A surface Ge atom (bonded to 3 Ge, and to Si of the adsorbate; level with the adsorbate-free surface's top heavy atom) beside the adsorbed product of the step Ge-H* + SiH3(NiPr2) → Ge-SiH3* + HNiPr2 on H-terminated Ge(100)-(2×1) (one H per dimer atom) (coverage = 0.78/nm2) was studied in r²SCAN+rVV10 (remark: the product may have lower forms), where its length of the shortest germanium–germanium bond equals 2.45 Å, its maximum bond distance r_max(Ge–Ge) equals 2.50 Å and its surface–adsorbate Ge–Si bond length equals 2.37 Å.